Compound; System; Theory; Remark; ¹⁷O NMR quadrupolar coupling parameter C_Q [MHz]; η (EFG)
InGaZnO4 (amorphous); "O atom (bonded to 1 In and 3 Zn; 2.84 Å from the defect) at an O vacancy holding one H (charge +1; as H on metal; the missing O was bonded to 1 Ga and 2 Zn; nearest metals Zn at 1.9 Å, Zn at 2.1 Å, Ga at 2.1 Å, Zn at 2.8 Å and In at 3.3 Å)"; r2SCAN meta-GGA; "such values missed their lab check; a learned potential made the glass; includes a lasting rearrangement of the glass"; -1.39; 0.86